When the (110) face of cubic NiYSb [F4̄3m, #216] (no spin) is calculated with r²SCAN+rVV10, the surface energy σ is 1.56 J/m2.

We ran r2SCAN on the (10-11) surface of RhSn4 [P3121] and found that its surface energy σ is 0.66 J/m2.

We ran r²SCAN+D4 on the (010) surface of GaAlTeSe [Fmmm] and found that its surface energy σ is 0.20 J/m2.

We ran r²SCAN+rVV10 on the (01-12) surface of MgH2F4 [R-3] and found that its surface energy σ is 0.47 J/m2.

When the (311) face of cubic BiAuLa [F4̄3m, #216] is calculated with r2SCAN, the surface energy σ is 0.60 J/m2.

When the (001) face of monoclinic Pd₆Sr₂Sb [C2/m, #12] is calculated with r2SCAN, the surface energy σ is 0.93 J/m2.

When the (011̄2) face of rhombohedral AcAuO₂ [R3̄m, #166] is calculated with r²SCAN+rVV10, the surface energy σ is 0.69 J/m2.

We ran PBE on the (101̄2) face of hexagonal Cu₂Sr [P6/mmm, #191] and found that its surface energy σ is 0.76 J/m2.

We ran r²SCAN+rVV10 on the (001) face of triclinic ordered Ta₀.₅Nb₀.₅ON [P1̄, #2] and found that its surface energy σ is 1.94 J/m2.

When the (111) face of Cu3Au-type Cu₃Pt is calculated with r²SCAN+rVV10, the surface energy σ is 1.93 J/m2.

We ran r²SCAN+rVV10 on the (0001) surface of LiZr2Te3 [P63/mmc] (another cut) and found that its surface energy σ is 0.77 J/m2.

We ran r2SCAN on the (001) face of tetragonal NbP [I4₁md, #109] and found that its surface energy σ is 2.40 J/m2.

We ran r2SCAN on the (111) face of cubic InSc₃O [Pm3̄m, #221] and found that its surface energy σ is 1.26 J/m2.

When the (10-10) surface of AuVS2 [P-6m2] is calculated with PBE, the surface energy σ is 0.98 J/m2.

We ran rev-vdW-DF2 on the (100) face of monoclinic SrSI [P2₁/c, #14] and found that its surface energy σ is 0.13 J/m2.

When the (011̄3) face of trigonal Al₄Co₂Ca₃Si₇ [P3̄m1, #164] (no spin) is calculated with r2SCAN, the surface energy σ is 1.01 J/m2.